DFT results

According to DFT (r2SCAN), GdFeO3-type TiPrO3 (remark: 4f moments left out; the magnetic order is undecided) has a largest atomic moment of 0.60 μB, a magnetisation of 0.00 T and a lead of parallel spins over the best other order of -2 meV per magnetic atom. Experimentally, TiPrO3 (phase not stated) has an ordered moment of 1.35 μB (for Pr, 7 K, neutron diffraction) and a saturation moment per atom of 0.1 μB (4.2 K, net moment of non-collinear magnetic structure, magnetization).
According to DFT (r2SCAN), RhY4Se3 [I-43m] has a formation energy of -1.77 eV/atom.
At the DFT (PBEsol) level, Hf7B10N2 [P-6m2] shows a volume of 10.1 Å³/atom.
According to DFT (r2SCAN), K2LiLuH6 [Fm-3m] has a shear modulus of 17 GPa and a Young's modulus of 40 GPa.
According to DFT (r2SCAN), Gd16Bi2O27 [C2/m] has a shear modulus of 53 GPa and a Young's modulus of 141 GPa.
According to r2SCAN+rVV10, Nb3TlO6 [R-3] has a volume of 15.8 Å³/atom.
According to DFT (r2SCAN), the (111) face of ThB2C2 [P4/mbm] has a surface energy of 1.48 J/m2.
At the DFT (r2SCAN) level, the (10-14) face of ZrCaSb2 [R-3m] shows a surface energy of 0.52 J/m2.
According to DFT (r2SCAN), FeMgO2 [I4_1/amd] has a largest atomic moment of 3.37 μB and a magnetisation of 0.00 T.
According to DFT (r2SCAN), Co3Cu5In16 [P4/mmm] has a volume of 20.3 Å³/atom.
At the hybrid DFT (HSE06) level, Zn4CuS4Cl [P2_13] shows a computed least direct gap of 2.98 eV.
At the DFT (r2SCAN) level, SnGe2 [Imm2] shows a shear modulus of 41 GPa and a Young's modulus of 99 GPa.
According to hybrid DFT (HSE06), TiV4MoO9 [P-1] has a computed band gap of 1.56 eV.
At the DFT (r2SCAN) level, the (001) face of ordered Cd0.25Zn0.75In0.5Al0.5AsS [P1] shows a surface energy of 0.55 J/m2.
According to DFT (r2SCAN), Ga3Al2O10As [R-3] has a formation energy of -2.23 eV/atom.
According to DFT (r2SCAN), cubic Laves phase Mg2Th has a magnetic moment of 0.00 μB/atom.
According to DFT (r2SCAN), In4Ag3O8 [R-3m] (remark: the magnetic order is undecided) has a magnetic moment of 0.06 μB/atom.
At the DFT (r2SCAN) level, Al2LaCaSi2 [P-6m2] shows a volume of 22.7 Å³/atom.
At the r2SCAN+rVV10 level, the (021) face of InBiBa2S5 [Cmc2_1] shows a surface energy of 0.68 J/m2.
According to DFT (r2SCAN), Ta2Zr3Si3C [P6_3/mcm] has a formation energy of -0.90 eV/atom.
At the DFT (r2SCAN) level, the (11-24) face of CuTiHf [P6_3/mmc] shows a surface energy of 1.81 J/m2.
At the DFT (r2SCAN) level, the (001) face of Rh2Ru2SrCsGe2As2 [P-4m2] (same orientation, cut at a different position) shows a surface energy of 0.53 J/m2.
According to r2SCAN+rVV10, the (001) face of K5C2N4Br [I4/mmm] has a surface energy of 0.47 J/m2.
At the the study of a defect in HSE06 (in r2SCAN's lattice) level, Li on Zn's site in CuZn14Ga3Al6TaV7N32 [P1] shows a defect's acceptor level by HSE06, above the valence-band top of 0.40 eV and a defect's deepest level by HSE06, from the nearer band edge of 0.40 eV.
According to DFT (r2SCAN), the (10-11) face of rhodium monoboride [P6_3/mmc] has a work function of 5.24 eV.
According to r2SCAN+rVV10, Sc3Ru4Bi [Im-3m] has a shear modulus of 75 GPa and a Young's modulus of 197 GPa.
At the vdW-DF3-opt2 level, gallium arsenide [Pnma] shows a magnetic moment of 0.00 μB/atom.
According to DFT (r2SCAN), AlNi2B2 [Cmmm] has a bulk modulus of 210 GPa.
At the DFT (PBEsol) level, SnAlPt [F-43m] shows a volume of 19.4 Å³/atom.
According to DFT (r2SCAN), the (010) surface of AgScSnSe4 [Imma] has a surface energy of 0.40 J/m2.
At the DFT (r2SCAN) level, the (01-12) face of CaBaSiO4 [P3] shows a surface energy of 0.96 J/m2.
According to DFT (r2SCAN), the (010) surface of α-Mg2V2O7 [P21/c] has an adsorption energy of H on an anion of -0.16 eV.